Computed values

Crystal; Space group; Method; Hole self-trapping energy [eV]; Depth of the self-trapped hole's level [eV]
Ba2Sc2O5 (barium scandium oxide); No. 46; r²SCAN; 0.40; 1.27
CaMgGe2O6; No. 15; r²SCAN; 0.794; 2.04